DFT results

When N on O's site in bixbyite In2O3 (Ia-3) (charge +2, spin 1/2, about C1 symmetry, nucleus: In with 5 O at 2.09 to 2.19 Å, 3.45 Å from the atom with the most spin) is calculated with DD-PBE0 on HSE06 geometries (remark: the isotropic part lacks core polarization), the isotropic hyperfine coupling constant a_iso for ¹¹⁵In is -15.9 MHz and the axial hyperfine parameter b for indium-115 (with A∥ = a + 2b) is 0.97 MHz.
We ran r²SCAN on HSE06 geometries on the W-vacancy pair (W_In–v_Zn) in IGZO (P2/m) (Ga and Zn ordered in rows, charge 0, spin 1/2, on the In site with 6 O at a mean 2.19 Å, about C1 symmetry, nucleus: In with 6 O at 2.14 to 2.24 Å, 3.34 Å from the atom with the most spin) (remark: sensitive to the k-mesh; the isotropic part lacks core polarization) and found that its isotropic hyperfine coupling constant a_iso for ¹¹⁵In is 325 MHz and its axial hyperfine parameter b for indium-115 (with A∥ = a + 2b) is 3.95 MHz.